- monoclinic ZrO2 (P21/c), iron replacing zirconium, M_tot = 5 μ_B at q = -1, M_tot = 4 μ_B at q = -2: HISS (remark: such values missed their lab check) vertical PL energy, conduction band electron captured by the defect at q = -1 1.39 eV, E_abs for electron photoemission to the conduction band from q = -2 (vertical) 3.47 eV
- clean GaN(10-10), reaction C3H8(g) → CH(CH3)2* + H* (dissociative adsorption; CH(CH3)2 goes to the Ga atom and H to the N atom) at two top atoms that face each other across a trough (bare Ga and bare N), 1.32 nm² cell: r2SCAN+rVV10 qB(reacting Ga, TS) 1.62 e, qB(reacting N, TS) -1.56 e, qB(reacting C, TS) -0.39 e, qB(reacting H, TS) 0.37 e
- oxidative attack of aqueous H2O2, together with HF, on the Ge–Si bond of the SiGe model cluster GeH(OH)2-SiH3, stepwise oxidation mechanism, with 3 additional explicit waters, etchant as a preformed complex at 1 M: ωB97M-V/SMD//B3LYP-D4 (remark: this method missed its lab check) electronic energy of the fourth intermediate relative to the separated reactants (with the bond broken and nothing in its place) -55.5 kJ/mol, electronic energy of the fifth transition state relative to the separated reactants (Ge-O forms, O-O breaks and 3 H transfers) 22.2 kJ/mol, electronic energy of the exit-channel complex relative to the separated-reactant asymptote -506.0 kJ/mol
- TiSi2(C54)(001), rearranged from the bare surface, at 7.7 adsorbed N per nm², 1.57 nm² surface cell: RPBE//r2SCAN+rVV10 (remark: a rebuilt layer, which a real surface needn't reach) electron work function 4.46 eV, work function change upon surface modification 0.16 eV
- Al3GaP4 (P-43m), hydrogen interstitial defect, atomically ordered alloy: G₀W₀@r2SCAN + r2SCAN relaxation energies (remark: a lower state may be missing; not converged with the cell's size; not checked against measurements) (1+/1-) CTL above the VBM 1.52 eV
- reaction Ru(tmm)(CO)3(g) + 13/3 O2(g) → Ru(s) + 4 CO2(g) + 3 CO(g) + 7/3 H2(g) + 2/3 H2O(g), tmm: trimethylenemethane: RPBE//rev-vdW-DF2 (remark: this method missed its lab check, putting depositions too far uphill) reaction energy (electronic) -15.03 eV, ΔG at 200 °C with each gas at 1 bar -18.34 eV, ΔG at 300 °C with each gas at 1 bar -18.93 eV, ΔG at 400 °C with each gas at 1 bar -19.53 eV
- aqueous conversion of [TaO(C7H4O3)(OH)2(H2O)]⁻ (distorted octahedral, singlet, ligand bound by 1 carboxyl O and 1 phenolic O) to [TaO(C7H4O3)(OH)2]⁻ (square pyramidal, singlet, ligand bound by 1 carboxyl O and 1 phenolic O), balanced by liquid water; ligand, in any protonation state: salicylate: PBE0-D3(BJ)/SMD//B3LYP-D4 with no outer waters (remark: not checked against measurements) standard Gibbs energy difference (products − reactants) at 25 °C 2.2 kJ/mol
- Cu (Fm-3m), ordered alloy with magnesium at a site fraction x = 1/16 on the copper sublattice, charge-neutral Cu15Mg supercell (Im-3m) under uniaxial tensile stress along [110]: RPBE true stress at 1% tensile strain 1.02 GPa, true stress at 2.5% tensile strain 2.32 GPa, true stress at 5% tensile strain 3.55 GPa, true stress at 6.2% tensile strain 3.77 GPa, true stress at 7.5% tensile strain 3.82 GPa, true stress at 8.1% tensile strain 3.77 GPa
- otherwise hydrogen-covered silicon (110) face, band of the Si-H stretch of SiH bonded to three Si (2 modes per cell) beside the reacting site before the step PH3(g) → PH2* + H* (at two bonded surface atoms (bare Ge and bare Ge)), cell area 1.3 nm²: rev-vdW-DF2 intensity-weighted band center in the harmonic approximation 2064 cm⁻¹
- In-on-Si substitutional defect near the amorphous SiO2/amorphous InGaZnO4 heterointerface, a-SiO2 side, 5.5 Å from interface 1, site with 4 O nearest neighbors: TASK (remark: one site in one model; one charge is only metastable; the same calculation in HSE06 missed its lab check) 0/-1 CTL referenced to the VBM of amorphous InGaZnO4 -0.09 eV
- α-quartz SiO2, lithium-magnesium pair (Li_{i}–Mg_{Si}), M_tot = 1 μ_B at q = 0, M_tot = 0 μ_B at q = -1: DFT-r2SCAN (remark: such values missed their lab check) ΔE_rel at q = 0, initial geometry q = -1 0.66 eV, Huang-Rhys parameter for charge state 0, from the relaxed geometry of charge state -1 13, energy of the effective phonon mode at charge 0, 1D configuration coordinate for the 0/-1 transition 32 meV, ΔE_rel at q = -1, initial geometry q = 0 0.76 eV, Huang-Rhys parameter for charge state -1, from the relaxed geometry of charge state 0 15, energy of the effective phonon mode at charge -1, 1D configuration coordinate for the 0/-1 transition 34 meV
- GaN, layered hexagonal, buckling suppressed by constraint, Cr dopant on 25% of cation sites, relaxed lattice parameters and positions (zero stress), one Ga36Cr12N48 SQS, no configurational averaging: DFT-r2SCAN (remark: not checked against measurements; an electronic state is unsure) unit-cell dimension a 3.369 Å, cell parameter c 4.471 Å
- amorphous In-Ga oxide (In:Ga = 1:5), Ga atom (bonded to 6 O; 3.67 Å from the defect) at interstitial H (charge -1; as H on metal; nearest metals Ga at 1.5 Å, Ga at 2.7 Å, Ga at 2.8 Å, Ga at 2.9 Å and Ga at 3.1 Å): LAK on r2SCAN geometries (remark: such values missed their lab check; a learned potential made the glass; usually not the lowest form at this charge; the sign means little, as η is near 1) C_Q(⁷¹Ga) 16.0 MHz
- bare Ta(110) surface, ordered monolayer of the alcohol C8H18O (R-OH → RO* + ½ H2, R = octyl), packing density 3.72 molecules/nm², 2 per supercell: rev-vdW-DF2 (remark: not checked against measurements) energy of reaction per attached molecule starting from the unfunctionalised substrate and the gas (negative if downhill) -2.81 eV, area-normalized reaction energy with respect to the uncoated substrate and the vapor (negative values favorable) -10.4 eV/nm², bare-substrate work function 4.99 eV
- h-BN (P63/mmc), nitrogen-nitrogen pair (N_{B}–N_{B}), at the measured lattice, charge -1, spin 1/2, about C1 symmetry, nucleus: N with 2 B at 1.42 to 1.44 Å and 1 N at 1.46 Å, 4.13 Å from the atom with the most spin: r2SCAN on HSE06 geometries (remark: a lower, rearranged state exists; in a test radical the isotropic part was over 25% off the all-electron value) ¹⁴N isotropic hyperfine coupling constant 10.6 MHz, nitrogen-14 anisotropic hyperfine parameter (A∥ − a)/2 0.85 MHz
- In-Zn-O in the amorphous phase (In:Zn at. ratio 5:1), O atom (bonded to 3 In and 1 Zn at 2.07 to 2.25 Å), quenched structure 7, no defects: DFT-r2SCAN (remark: such values missed their lab check; a learned potential made the glass) ¹⁷O C_Q 1.55 MHz, electric field gradient asymmetry parameter 0.86
- In-Zn-O in the amorphous phase (In:Zn at. ratio 1:1), O atom (neighbours Zn at 1.93 Å (which has 3 O), In at 2.19 Å (6 O), In at 2.20 Å (6 O), In at 2.32 Å (5 O); 2.56 Å from the defect) at an O vacancy (charge +2; the missing O was bonded to 2 In and 2 Zn; nearest metals Zn at 2.4 Å, In at 2.5 Å, Zn at 2.7 Å, In at 2.8 Å and Zn at 2.9 Å), broadened by 1 eV, energy scale aligned to the experimental peak of ZnO: r2SCAN with half a core hole (remark: such values missed their lab check; a learned potential made the glass) O K-edge onset energy (σ = 0.25 Mb) 531.19 eV, centroid energy of the O K-edge absorption spectrum between 528 and 548 eV 538.51 eV, O K-edge XANES peak energy (peak 1 of 3) 533.0 eV, E_peak (O K-edge XAS, 2nd of 3 peaks) 536.5 eV, O K-edge absorption peak energy (3rd of 3 peaks) 539.4 eV
- Al3Nb (I4/mmm), antimony replacing aluminum, lowest-energy inequivalent site: optB86b-vdW on r2SCAN geometries (remark: not checked against measurements) Sb impurity formation energy, referenced to bulk Sb and bulk Al 1.19 eV
- clean AlN(11-20), reaction CBr4(g) → CBr3* + Br* (dissociative adsorption; CBr3 goes to the N atom and Br to the Al atom) at two bonded surface atoms (bare Al and bare N), 1.07 nm² cell: rev-vdW-DF2//r2SCAN+rVV10 (remark: not checked against measurements) adsorption energy E_ads of the reactant (negative = exothermic) -1.07 eV, E(product) − E(separated reactants) -3.33 eV
- β-Si3N4 (P63/m), Ag on Si's site, charge 0, spin 3/2, about Cs symmetry, nucleus: Si with 4 N at 1.72 to 1.73 Å, 1.73 Å from the atom with the most spin, the higher in axial coupling's size of 2 such: DFT-HSE06 spin-up minus spin-down electron count in the atom's Voronoi cell 0.006 electrons, s-orbital spin population in the atom's PAW sphere -0.003 electrons, p-orbital spin population in the atom's PAW sphere -0.004 electrons, d-orbital spin population in the atom's PAW sphere 0.008 electrons
- CH3CHCH adsorbed on Al/Cu-terminated θ-CuAl2(101): rev-vdW-DF2 q_ads (Bader) -0.74 e, ΔWF on adsorption, 1.41 nm² per adsorbate -0.32 eV, top harmonic vibrational frequency of the adsorbed species 3021 cm⁻¹
- HfZrO4 (Pc), Ga on Hf's site next to Ti on Hf's site, polar orthorhombic phase, Hf and Zr in alternate (001) planes, charge 0, spin 1/2, about C1 symmetry, nucleus: Ga with 4 O at 1.90 to 1.97 Å, part of the defect, 2.81 Å from the atom with the most spin: DD-PBE0 on HSE06 geometries (remark: a lower, rearranged state exists; the isotropic part lacks core polarization) ⁶⁹Ga isotropic hyperfine coupling -9.45 MHz, anisotropic part (A∥ − a_iso)/2 of the ⁶⁹Ga hyperfine interaction 0.39 MHz
- 3-atom Co cluster on bare CoSi2(111), ending in a Si-Co-Si trilayer, most favorable adsorption geometry found, cluster unreacted with the surface: r2SCAN+rVV10 (remark: this method missed its lab check; the flat form isn't level) energy per atom to break the cluster up completely into isolated adatoms on the surface -0.58 eV, dissociation energy for loss of one atom as an isolated adatom -0.12 eV, Eb = (E_slab + n E_atom − E_cluster/slab)/n 4.93 eV
- V_O–2F complex near the Al2O3/Ga-terminated GaAs(001) interface, 0.1 Å into the amorphous Al2O3 from interface 1, the upper cation-terminated (001) face of GaAs against Al2O3: DFT-HSE06 (remark: one site in one model; includes a wider rearrangement of the stack; a lower structure may be missing; not checked against measurements) E_bind (positive = bound) referenced to 2 F atoms in vacuum, EF = EV of GaAs 7.10 eV, binding energy vs. 2 free F atoms (bound if > 0), Fermi energy at the centre of the GaAs gap 8.35 eV, energy released on binding 2 free F atoms, EF = E_CBM of GaAs 9.60 eV